- NiS2 (P63mc), -3.6% uniaxial strain along [11-20]: r2SCAN+D3(BJ) calculated band gap 0.00 eV; vs expt.: unstrained NiS2 (vaesite, Pa-3): band gap 0.3 eV (300 K, approximate value)
- Sb₆SeS₅ (P1), at a pressure of 2 GPa: TASK density of states within about 0.4 eV of the Fermi level 0.093 states/eV per atom